Computed values

Formula  Space group  Functional  Result
C15H8BrCl2FO  Pc, monoclinic  r2SCAN+rVV10  nearest neighbours (C–H) 1.08 Å; nearest neighbours (C–O) 1.22 Å; nearest neighbours (C–F) 1.34 Å; nearest neighbours (C–C) 1.35 Å; nearest neighbours (C–Cl) 1.72 Å; nearest neighbours (C–Br) 1.89 Å
Cu1 Pd6 Rh1  P4/mmm, tetragonal  r2SCAN  nearest neighbours (Pd–Cu) 2.72 Å; nearest neighbours (Pd–Pd) 2.72 Å; nearest neighbours (Rh–Pd) 2.74 Å
CaNb2F12  C2  r2SCAN+rVV10  nearest neighbours (Nb–F) 1.84 Å; nearest neighbours (Ca–F) 2.25 Å
C7H5AgN2  P21/c, monoclinic  r2SCAN+rVV10  nearest neighbours (C–H) 1.08 Å; nearest neighbours (C–N) 1.34 Å; nearest neighbours (Ag–N) 2.09 Å
Ni2Pt4Cu5  P2/m  r2SCAN  nearest neighbours (Ni–Ni) 2.30 Å; nearest neighbours (Ni–Cu) 2.43 Å; nearest neighbours (Cu–Cu) 2.45 Å; nearest neighbours (Ni–Pt) 2.61 Å; nearest neighbours (Pt–Cu) 2.61 Å
Au1 Nb6 Ta5  Immm, orthorhombic  r2SCAN  nearest neighbours (Ta–Nb) 2.78 Å; nearest neighbours (Nb–Au) 2.87 Å
Se4 Y2 Yb1  Pnma, orthorhombic  r2SCAN+rVV10  nearest neighbours (Y–Se) 2.83 Å; nearest neighbours (Yb–Se) 2.94 Å
Cl4 Cs2 F2 Sb1  P-1, triclinic  r2SCAN+rVV10  nearest neighbours (Sb–F) 2.03 Å; nearest neighbours (Sb–Cl) 2.52 Å; nearest neighbours (Cs–F) 2.99 Å
CuRhAsO6  Cc  r2SCAN+U  nearest neighbours (As–O) 1.83 Å; nearest neighbours (Rh–O) 1.91 Å; nearest neighbours (Cu–O) 1.99 Å
Ac1 Fe1 I1 O6  P312, trigonal  r2SCAN  nearest neighbours (I–O) 1.96 Å; nearest neighbours (Fe–O) 2.04 Å; nearest neighbours (Ac–O) 2.54 Å
Br1 Cl2 Ga1 Sr1  P21/m, monoclinic  r2SCAN+rVV10  nearest neighbours (Ga–Cl) 2.74 Å; nearest neighbours (Sr–Cl) 2.92 Å; nearest neighbours (Sr–Br) 3.09 Å
Au1 N1 Sc1 Zr2  P4/mmm, tetragonal  r2SCAN  nearest neighbours (Sc–N) 2.19 Å; nearest neighbours (Zr–N) 2.22 Å; nearest neighbours (Zr–Au) 3.12 Å
Rh4 Sn1 Ti1 Zn2  P4/mmm, tetragonal  r2SCAN  nearest neighbours (Rh–Zn) 2.64 Å; nearest neighbours (Ti–Rh) 2.64 Å; nearest neighbours (Rh–Sn) 2.67 Å
Fe2 Ir1 Ta1  P4/mmm, tetragonal  r2SCAN  nearest neighbours (Fe–Ir) 2.66 Å; nearest neighbours (Ta–Fe) 2.66 Å
Cu2FeGeTe4  I-42m  r2SCAN+rVV10  nearest neighbours (Cu–Te) 2.54 Å; nearest neighbours (Fe–Te) 2.60 Å; nearest neighbours (Ge–Te) 2.65 Å
Cu3 La7  P63mc, hexagonal  r2SCAN  nearest neighbours (La–Cu) 2.99 Å
Au1 Ba8 Sb5  I-4, tetragonal  r2SCAN+rVV10  nearest neighbours (Ba–Sb) 3.43 Å; nearest neighbours (Ba–Au) 3.55 Å
Mg1 Pt3  I4/mmm, tetragonal  r2SCAN  nearest neighbours (Mg–Pt) 2.76 Å; nearest neighbours (Pt–Pt) 2.77 Å
Ge1 Mg3 N4 Sr1  Cm, monoclinic  r2SCAN  nearest neighbours (Ge–N) 1.82 Å; nearest neighbours (Mg–N) 2.01 Å; nearest neighbours (Sr–N) 2.66 Å
Nd1 S6 Tb3  P21/m, monoclinic  r2SCAN  nearest neighbours (Tb–S) 2.67 Å; nearest neighbours (Nd–S) 2.90 Å
Bi1 Cl6 Cr1 Rb1  C2, monoclinic  r2SCAN+U+rVV10  nearest neighbours (Cr–Cl) 2.40 Å; nearest neighbours (Bi–Cl) 2.64 Å; nearest neighbours (Rb–Cl) 3.22 Å
La3Pt3Ge  C2/m  r2SCAN  nearest neighbours (Pt–Ge) 2.50 Å; nearest neighbours (Pt–Pt) 2.92 Å; nearest neighbours (La–Pt) 3.02 Å; nearest neighbours (La–Ge) 3.13 Å
Ba1 Pt2 Sn2  C2/m, monoclinic  r2SCAN  nearest neighbours (Pt–Sn) 2.68 Å; nearest neighbours (Ba–Pt) 3.39 Å
Ga1 Ge1 O1 Sc4  Cmcm, orthorhombic  r2SCAN  nearest neighbours (Sc–O) 2.09 Å; nearest neighbours (Sc–Ga) 2.81 Å; nearest neighbours (Sc–Ge) 2.81 Å